DFT results

Formula & Symmetry & Case & Theory & Remark & Result & experiment \\
\hline
Ta (tantalum) & Fm$\bar{3}$m & - & ADP (force field) & doubtful: the cell is unstable against strain in DFT & C$_{11}$ 85.59 GPa; C$_{12}$ 137.6 GPa; C$_{44}$ 84.18 GPa & - \\
Ni$_{5}$Sc & P6/mmm & ε_[0001] = -1.6%, uniaxial & DFT (PBEsol) & - & total magnetic moment per atom 0.26 μ_B/atom & - \\
monoclinic cobalt monogermanide & C2/m & (001)-plane biaxial strain: +1.5% & DFT (PBEsol) & - & N(E) within ~0.2 eV of E$_{F}$ 0.621 states/eV per atom & - \\
Al$_{2}$LaO$_{6}$Sc & P2$_{1}$/c & - & DFT (PBEsol) & - & mean distance d$_{avg}$ of the 6 nearest atoms from the La site 2.536 Å & - \\
Cr$_{3}$Te$_{4}$ & - & two-dimensional crystal & WC & - & computed energy gap 0.00 eV & - \\
HKO$_{6}$P$_{2}$ & R32 & - & DFT (PBEsol) & doubtful & m$_{h}$* (harmonic average over directions) 1.429 mₑ & - \\
GeSi2O6 & C222 & +1.6% uniaxial strain along [001], other dimensions held & DFT (PBE) & - & σ (uniaxial, tension positive) 2.607 GPa & - \\
LaLiP$_{2}$Pb & Pmmm & - & PET-OMat-S (machine-learned potential) & - & cell volume per atom 22.2 Å³/atom & - \\
Hf2SiGe & Pmmm & - & DFT (PBE) & doubtful & mean Fermi velocity ⟨v$_{F}$⟩ 4.397 10⁵ m/s & - \\
Co$_{2}$FeGe & Fm$\bar{3}$m & constrained to the FeCo$_{2}$In lattice & DFT (PBE) & doubtful & N(E) within ~0.2 eV of E$_{F}$ 0.251 states/eV per atom; near-E$_{F}$ spin polarization 58.65 % & - \\
C$_{2}$TaW & P4/mmm & - & DFT (PBE) & - & density ρ 14.86 g/cm^3; average nearest-neighbour interatomic distance 2.211 Å; lattice constant a 3.127 Å; c lattice constant 4.444 Å; mean distance d$_{avg}$ of the 6 nearest atoms from the W site 2.215 Å & - \\
AuSb2GaSe5 & P3m1 & - & PET-OMat-S (machine-learned potential) & doubtful: it includes the strain energy of another functional's geometry & formation energy -0.19 eV/atom & - \\
BaCdFSb & P4/nmm & - & RPBE & - & computed direct gap E$_{g}$,dir 0.364 eV & - \\
In3GaAl2N6 & Cm & +1.2% biaxial strain in the (001) plane & HSE06@PBE & - & computed direct gap E$_{g}$,dir 1.943 eV & - \\
ordered Sn$_{0.2}$Si$_{0.8}$ & R3m & (0001)-plane biaxial strain: -2.4% & DFT (PBEsol) & - & cell volume per atom 21.8 Å³/atom & - \\
Se$_{4}$SnZr & Imma & (100)-plane biaxial strain: -1% & DFT (PBE) & - & maximum distance from Se to its first-shell neighbors 2.816 Å; relative change in the (100) interplanar spacing 0.645 % & - \\
ordered In$_{0.25}$Ga$_{0.25}$Al$_{0.5}$N & P3m1 & +3% [0001] uniaxial strain, lateral dimensions fixed & PBE0@PBE & - & computed energy gap 2.65 eV & - \\
Na2Ba2H3F3 & P-4m2 & - & DFT (PBEsol) & doubtful & effective mass of electrons 1.07 mₑ & - \\
shandite-type Pb$_{2}$Rh$_{3}$S$_{2}$ & - & (0001)-plane biaxial strain: -2% & DFT (PBEsol) & - & lattice constant a 5.599 Å; c lattice constant 14.01 Å; density ρ 10.31 g/cm^3; average nearest-neighbour interatomic distance 2.459 Å; minimum first-shell coordination distance d$_{min}$ of Rh 2.314 Å; maximum distance from Rh to its first-shell neighbors 2.314 Å & unstrained Pb2Rh3S2 (rhodplumsite, R-3m): a = 5.73 Å; unstrained Pb2Rh3S2 (rhombohedral, R-3m): density = 10.08 g/cm³ (calculated from X-ray cell) \\
low-temperature lithium arsenate & - & ε_[001] = +2.4%, uniaxial & DFT (PBEsol) & - & effective mass of electrons 0.60 mₑ & - \\
InSbSe$_{2}$Te & R3m & - & DFT-LDA & - & cell volume per atom 26.3 Å³/atom & - \\
ordered In$_{0.5}$Ga$_{0.5}$AlSe$_{3}$ & R3 & - & WC & - & cell volume per atom 22.3 Å³/atom & - \\
ordered Ga$_{0.5}$Al$_{0.5}$BN$_{2}$ & Cm & (100)-plane biaxial strain: -3%, cell clamped out of plane & r2SCAN meta-GGA & - & computed energy gap 4.59 eV & - \\
TiHfCN & P4/mmm & - & WC & - & formation energy -1.48 eV/atom & - \\